With r²SCAN+rVV10, we obtain for monoclinic Ag₂CdSnTe₃Se in Cm, No. 8 a shear modulus μ of 12 GPa and a Young's modulus E of 34 GPa.
Calculations on the trigonal PtSeS(10-13) surface in P3m1, No. 156 with r²SCAN+D4 (remark: may be polar) yield a surface energy σ of 0.73 J m-2.